Computed values

According to RPBE//rev-vdW-DF2, the decomposition of *HCOOH to *HCO and *OH on C2H5-modified Ru(0001) (C2H5 coverage 4.9 nm⁻²) (simulation cell of 1.02 nm² in the surface plane) (remark: not checked against measurements; the layer has a lower arrangement that the search missed; the search may have missed a lower arrangement of the layer) has a ΔE_rxn (species adsorbed separately) of 0.01 eV.
According to r2SCAN on HSE06 geometries, a Ga_Hf-V_O pair in ordered Hf0.5Zr0.5O2 in Pc, #7 (polar orthorhombic phase, Hf and Zr in alternate (001) planes, charge -2, spin 1/2, on the O site with 2 Hf and 1 Zr at a mean 2.11 Å, about C1 symmetry, nucleus: O with 2 Zr at 2.10 to 2.15 Å and 1 Hf at 2.14 Å, 4.08 Å from the atom with the most spin) (remark: in a test radical the isotropic part was over 25% off the all-electron value) has a ¹⁷O isotropic hyperfine coupling constant of -14.9 MHz and an axial component of the ¹⁷O hyperfine tensor, (A∥ − A_iso)/2 of -1.92 MHz.
At the RPBE on r2SCAN geometries level, one impact of a neutral 5 eV H atom on Si(100)-(2×1), with one H on each dimer atom (incident along the normal, on a line that passes 1.92 Å from Si 1.2 Å below the top and 0.14 Å from Si 2.5 Å below the top, slab at 0 K, at the moment of the greatest force on the projectile) (remark: not checked against measurements; one trajectory, not a mean) shows an E_pot relative to the resting slab plus the isolated projectile of 4.75 eV.
According to HISS, a single H trapped at an O vacancy in amorphous In–W–O with an In:W cation ratio of 5:1 (mean across sites, E_F at CBM, reservoirs ½O2 and ½H2) (remark: a learned potential made the glass; not checked against measurements; single trapped electrons weren't searched, and may be lower in hybrids; some of its traps are shallow in r2SCAN, and may ionise in a larger cell) has a charged-state formation energy (q = -1) of 4.11 eV.
At the HISS level, Ge_P in zinc-blende gallium(III) phosphide (spin magnetic moments of 1 and 0 μB in charge states 0 and -1, respectively) (remark: such values missed their lab check) shows a photon energy of vertical emission on electron capture at charge 0, if radiative of 1.83 eV and a vertical photoionisation energy for hole release from charge state 0 of 0.71 eV.
At the harmonic transition-state theory on rev-vdW-DF2 level, the reaction SiCl4* → SiCl3* + Cl* on Si-terminated MnP-type RhSi(011) (axes b < a < c) precovered with 3.8 PF3 per nm² (simulation cell of 1.58 nm² in the surface plane) (remark: this method missed its lab check on clean surfaces' barriers; may be too fast, as any rise to the separated fragments isn't counted) shows a log10(k_1/s⁻¹), forward step, T = 200 °C of -2.2, a log10(k_1/s⁻¹), forward step, T = 300 °C of 0.2, a log10(k_1/s⁻¹), forward step, T = 400 °C of 1.9 and a decadic logarithm of the reactive sticking coefficient at 300 °C in the absence of blocking by the layer of -12.3.
According to RPBE//r2SCAN+rVV10, the reaction 1/2 H2(g) → H(surface) on monolayer-H-terminated 4H-SiC(0001), one H per surface Si atom, after adsorbing 12.2 H per nm² (lateral cell area of 0.98 nm²) (remark: r2SCAN+rVV10 missed its lab check on metals; a rebuilt layer, which a real surface needn't reach; on the hexagonally stacked one of this polytype's two terraces) has a coverage-averaged reaction energy, 0 → this coverage of 0.16 eV and a mean ΔE_rxn from 8.1 nm⁻² up to this coverage of 0.18 eV.
At the r2SCAN+rVV10 level, the removal of one surface atom as AlF3(g) on AlN(0001) with a 3:4 F:top-layer Al ratio, after substitution of 6.0 N nm⁻² by 3 F apiece (lateral cell area of 1.00 nm²) (remark: not checked against measurements; a rebuilt layer, which a real surface needn't reach; an upper bound; the polar slab has an unscreened field) shows a lowest-energy removal cost among the sites examined, any ligands taken off the surface of 3.37 eV.